At the r2SCAN+rVV10 level, the etch step (*O)Si(CH3)3 + HF(g) + NH3(g) → (*O)SiF(CH3)2 + CH4(g) + NH3(g) (HF replacing CH3, with NH3 as the proton's relay) on trimethylsilyl-passivated SiO2 (101) surface (α-cristobalite model) with 2.4 ≡Si-O-SiMe3 and 2.4 OH per nm² (surface unit cell of 1.63 nm²) shows an atomic charge of the reacting Si atom at the transition state from Bader analysis of 3.11 e, an atomic charge of the reacting C atom at the transition state from Bader analysis of -0.59 e, an atomic charge of the reacting F atom at the transition state from Bader analysis of -0.89 e and an atomic charge of the reacting N atom at the transition state from Bader analysis of -1.06 e.
According to r2SCAN+rVV10, the reaction Hf(NMe2)4 → HfC8H24N4* (in which the surface's N-Si bond parts; Hf(NMe2)4 = tetrakis(dimethylamido)hafnium) on amorphous Si3N4 with 4.3 NH2 and 4.3 NH per nm² (1.16 nm² cell) (remark: one patch of a glass that a learned potential made; the slab has a lower form) has an atoms-in-molecules (AIM) charge of the reacting Si atom at the transition state of 3.07 e.